Calculated properties

formula	symmetry	system	theory	remark	result
isolated Al adatom at the B-type step (triangular microfacet) on Re(0001)	-	-	transition-state theory on RPBE with r2SCAN+rVV10's prefactor	the same calculation in r2SCAN+rVV10 missed its lab check on barriers	hopping rate per path along the step edge, at its foot, at 25 °C 1.4e+07 s⁻¹; hopping rate per path along the step edge, at its foot, at 100 °C 1.7e+08 s⁻¹; hopping rate per path along the step edge, at its foot, at 250 °C 3e+09 s⁻¹; hopping rate per path along the step edge, at its foot, at 400 °C 1.5e+10 s⁻¹
the third intermediate in the aqueous cleavage of the Si-N bond of SiF3-N(CH3)SiH3 (a cluster model of SiCN) by acid hydrolysis with H3O⁺	-	3 further explicit waters, etchant at 1 mol/L, associative path; at this point: adduct	ωB97M-V/SMD//B3LYP-D4	-	Si–N(leaving group) Wiberg bond index 0.45; q_IAO(central Si) 2.01 e; IAO charge on the leaving N -0.79 e; new-bond Si–O Wiberg index 0.70
a-Si2N2O slab carrying 1.7 NH2, 3.4 OH and 3.4 NH per nm² of surface	-	etch step (*NH)2(*O)Si(OH) + HF(g) + NH3(g) → (*NH)2SiF(OH) + *OH + NH3(g) (HF breaking the Si-O back bond, with NH3 as the proton's relay), at the Si that starts bonded to O at 1.62, O at 1.66, N at 1.70 and N at 1.73 Å, whose 1.66 Å bond breaks, 1.18 nm² cell	rev-vdW-DF2//r2SCAN+rVV10	not checked against measurements; a proton is already shared or passed in the adsorbed state; one patch of a glass that a learned potential made; one site of one small amorphous model; the surface is metastable, as it has a lower form	combined adsorption energy E_ads of both molecules in the pre-reaction complex (negative if favourable) -1.79 eV
InGaZnO4	No. 10	F–F defect pair (F_i–F_i), with its cations ordered, net spin 0 μB at charge 0 and 1 μB at charge -1, in a metastable form at charge 0	r2SCAN meta-GGA	it has rearranged away from the named sites; one charge is never the lowest (negative U); this method missed its lab check	E(0/-) - E_VBM 0.21 eV; E_CBM - E(0/-) 1.58 eV
OH-terminated α-cristobalite SiO2(101) with 4.9 single Si-OH groups per nm²	-	band of the C-C stretch of CH bonded to two C and Ru (mixed with the bend of CH bonded to two C and Ru; scissor of CH2 bonded to C and Ru; one mode per cell) at the reacting site after the step O-H* + Ru(EtCp)(dmpd) → O-Ru(dmpd)* + EtCpH (dmpd = 2,4-dimethylpentadienyl), 1.6 nm² cell	r2SCAN+rVV10	the product may have lower forms	d_avg of the bonds involved in the stretching mode 1.430 Å; axial component of the bond's Cartesian interatomic force constant 27.5 eV/Å²; weight of the assigned motion in the band 33 %
gaseous SbCl2(NiPr2)	-	name: dichloro(diisopropylamido)antimony	ωB97X-D3(BJ)	-	net Hirshfeld charge on the Sb atom 0.46 e; Hirshfeld partial charge on each chlorine atom -0.20 e; Hirshfeld group charge of the N(i-Pr)₂ ligand -0.06 e
interstitial C near the a-HfO2/a-In3GaZn2O8 interface	-	0.9 Å into the amorphous In3GaZn2O8 from interface 2, bonded to 3 O at charge +4, bonded to 1 In + 2 O at charge +2	r2SCAN meta-GGA	one site in one model; includes a wider rearrangement of the stack; not converged with the cell's size; its depth differs with its charge; the same calculation in HSE06 missed its lab check	U_eff = E(q+1) + E(q−1) − 2E(q) at q = +3 -2.68 eV
a Si dangling bond (backed by three Si) near the interface of HfSiO4 on Si(001)	-	0.5 Å into the Si from interface 2, the lower (001) face of Si against HfSiO4, total charge 0, reaction: Si• + HF → Si-F + H	r2SCAN meta-GGA	one path at one site in one model; not checked against measurements	reaction energy at infinite separation of reactants and products 0.22 eV
Si-O bond breaking by acid hydrolysis (H3O⁺, aqueous) in the SiF3-OSi(OH)3 cluster model of SiO2	-	1 further explicit water, etchant at 1 mol/L, associative path	DLPNO-CCSD(T)/CBS//B3LYP-D4 plus ωB97M-V/SMD solvation	this method missed its lab check; a lower path may exist; with so few waters the barrier may be far off	free energy of activation ΔG_act (25 °C, max. rise from reactants or any prior minimum) 111.2 kJ mol⁻¹; base-10 logarithm of the per-bond Eyring rate in s⁻¹ at 25 °C and an etchant concentration of 1 mol L⁻¹ -6.7
solid Fe2(C3H6Se2)(CO)6 (C3H6Se2 has SMILES [Se-]CCC[Se-])	-	molecular crystal, space group P21, 2 formula units per primitive cell, an ordered model of a disordered crystal	r2SCAN-D4//rev-vdW-DF2	the same calculation in rev-vdW-DF2 missed its lab check on differences between like compounds	ΔE_sub (static, no vibrations) 102.5 kJ mol⁻¹; molar sublimation enthalpy Δ_subH_m(298 K) 97.8 kJ mol⁻¹; dispersion component (D4) of the static energy of sublimation 64.5 kJ mol⁻¹
unmodified NiAl (110) surface	-	ordered monolayer of the alkyne C20H38 (R-C≡CH → RCC* + ½ H2, R = octadecyl), 4.33 molecules per nm², 1 per cell	rev-vdW-DF2	this kind of calculation missed its lab check; such changes were mostly too negative	Φ_coated − Φ_uncoated -1.39 eV
cluster of 4 Pd atoms on W(110) precovered with 0.5 ML of O at threefold sites in a (2×1) pattern	-	lowest form found, unreacted with the surface	RPBE	the same calculation in r2SCAN+rVV10 missed its lab check; a larger cell may hold a lower, longer shape; rests on an intact structure that is metastable against reacting with the surface	energy per atom to break the cluster up completely into isolated adatoms on the surface -0.35 eV; E_(N−1) + E1 − EN (adsorbed clusters and isolated adatom) -1.66 eV; cohesive energy per atom of the adsorbed cluster, including its bonding to the surface, vs. free atoms (positive = bound) 2.72 eV; E_frag (2 + 2 atoms, fragments adsorbed) -1.57 eV